DFT results

| compound | space group | case | observed | theory | remark | result |
|---|---|---|---|---|---|---|
| rhombohedral WMoS₄ | R3m, #160 | +0.75% isotropic strain within the (0001) plane | - | PBE+D3(BJ) | - | hole effective mass (harmonic mean over directions) 0.625 m0; strain energy 1.613 meV atom⁻¹; mean in-plane stress (negative in compression) 2.138 GPa |
| rhombohedral Li₂TaVSe₆ | R3, #146 | - | - | DFT (PBEsol) | doubtful: the gap is so narrow that the bands may be inverted | hole effective mass (harmonic mean over directions) 0.327 m0 |
| tetragonal PbSi₅N₈ | I4̄, #82 | - | - | GFN1-xTB (tight binding) | - | hole effective mass (harmonic mean over directions) 1.681 m0 |
| tetragonal BaSrZr₂O₆ | P4/mmm, #123 | - | - | TPSS | doubtful | hole effective mass (harmonic mean over directions) 1.252 m0 |
| CsLaZr2O6 | Amm2 | -3% uniaxial strain along [010], other dimensions held | - | r2SCAN meta-GGA | - | hole effective mass (harmonic mean over directions) 1.357 m0; strain energy 11.54 meV atom⁻¹; tension-positive uniaxial stress -8.634 GPa |
| Zn6S2Se3Te | Cm | -3.6% uniaxial strain along [010] | - | DFT (PBEsol) | doubtful | hole effective mass (harmonic mean over directions) 0.443 m0 |
| Rb4ZrSe4 | P-43m | +2% biaxial strain in the (110) plane | - | DFT (PBEsol) | doubtful | hole effective mass (harmonic mean over directions) 3.685 m0 |
| hexagonal BAlN₂ | P6̄m2, #187 | - | - | r2SCAN meta-GGA | - | hole effective mass (harmonic mean over directions) 1.000 m0 |
| rhombohedral CdHgZn₃S₅ | R3m, #160 | +1.6% isotropic strain within the (0001) plane | - | DFT (PBEsol) | - | hole effective mass (harmonic mean over directions) 0.321 m0; strain energy 3.676 meV atom⁻¹; mean in-plane stress (negative in compression) 1.805 GPa |
| monoclinic SnGeTi₄O₁₂ | C2, #5 | - | - | DFT-LDA | doubtful | hole effective mass (harmonic mean over directions) 3.015 m0 |
| cubic PbCaZrTiO₆ | F4̄3m, #216 | - | - | DFT (PBE) | doubtful | hole effective mass (harmonic mean over directions) 1.512 m0 |
| SnSi2O6 | C222 | - | - | DFT (PBE) | doubtful | hole effective mass (harmonic mean over directions) 1.987 m0 |
| tetragonal BaPbSn₂O₆ | P4/mmm, #123 | - | - | DFT (PBE) | doubtful | hole effective mass (harmonic mean over directions) 1.488 m0 |
| trigonal K₂PtC₂ | P3̄m1, #164 | - | - | optB88-vdW | doubtful | hole effective mass (harmonic mean over directions) 0.509 m0 |
| zinc-blende HfC | F-43m | +3% uniaxial strain along [001], other dimensions held | - | DFT (PBEsol) | doubtful: the gap is so narrow that the bands may be inverted | hole effective mass (harmonic mean over directions) 0.758 m0 |
| orthorhombic SnGe₂N₄ | Imma, #74 | -2% isotropic strain within the (001) plane | - | r²SCAN+rVV10 | doubtful | hole effective mass (harmonic mean over directions) 1.121 m0 |
| tetragonal ScAlN₂ | P4/mmm, #123 | - | - | PW91 | - | hole effective mass (harmonic mean over directions) 0.289 m0 |
| cubic TiO₂ | Fm3̄m, #225 | - | TiO2 (anatase, I41/amd): hole mass 0.8 m_e (298 K) | PBE+U | - | hole effective mass (harmonic mean over directions) 0.603 m0 |
| monoclinic Cd₆ZnSeTe₆ | Cm, #8 | - | - | DFT (PBEsol) | - | hole effective mass (harmonic mean over directions) 0.117 m0 |
| Mo2SSe3 | P3m1 | +1% biaxial strain in the (0001) plane | - | rSCAN | - | hole effective mass (harmonic mean over directions) 0.829 m0 |
| rhombohedral BAlAsSb | R3m, #160 | - | - | DFT (PBEsol) | - | hole effective mass (harmonic mean over directions) 0.214 m0 |
| hexagonal CsCdBr₃ | P6₃/mmc, #194 | +1% [0001] uniaxial strain, lateral dimensions fixed | - | r2SCAN meta-GGA | doubtful | hole effective mass (harmonic mean over directions) 0.970 m0 |
| ZrSi2O6 | C222 | -4.5% biaxial strain in the (100) plane | - | DFT (PBEsol) | doubtful | hole effective mass (harmonic mean over directions) 2.117 m0 |
| ZrSi2GeO8 | P-1 | at 12 GPa | - | DFT (PBEsol) | - | hole effective mass (harmonic mean over directions) 1.612 m0 |
| CdZn4S5 | P3m1 | +1% biaxial strain in the (0001) plane | - | mBJ | - | hole effective mass (harmonic mean over directions) 0.907 m0 |
| ScPb2BiO6 | Fm-3m | - | - | DFT (PBE) | doubtful | hole effective mass (harmonic mean over directions) 1.626 m0 |
| rhombohedral Li₂BiSbO₆ | R3, #146 | lattice fixed to that of Li₂BiAsO₆ | - | DFT (PBE) | doubtful | hole effective mass (harmonic mean over directions) 2.671 m0 |
| monoclinic AlCl₃ | C2/m, #12 | - | - | DFT-LDA | - | hole effective mass (harmonic mean over directions) 1.506 m0 |
| orthorhombic WMoO₆ | Pmm2, #25 | - | - | DFT (PBE) | doubtful: the gap is so narrow that the bands may be inverted | hole effective mass (harmonic mean over directions) 1.712 m0 |
| tetragonal Pb₃Hf₂O₇ | I4/mmm, #139 | - | - | r2SCAN meta-GGA | - | hole effective mass (harmonic mean over directions) 0.566 m0 |
| LiBS2 | P3m1 | +2% uniaxial strain along [0001] | - | r2SCAN meta-GGA | doubtful | hole effective mass (harmonic mean over directions) 0.887 m0 |
| tetragonal Pb₂ZrHfO₆ | P4mm, #99 | -0.5% isotropic strain within the (001) plane | - | DFT (PBE) | - | hole effective mass (harmonic mean over directions) 0.613 m0; strain energy 0.555 meV atom⁻¹; mean in-plane stress (negative in compression) -1.075 GPa |